| Formula | System | Method | Remark | ⁶⁷Zn NQCC (C_Q) [MHz] |
|---|---|---|---|---|
| amorphous InGaZnO4 | Zn atom (bonded to 4 O at 1.89 to 2.14 Å), defect-free, quenched sample 6 | LAK on r2SCAN geometries | such values missed their lab check; a learned potential made the glass | 20.7 |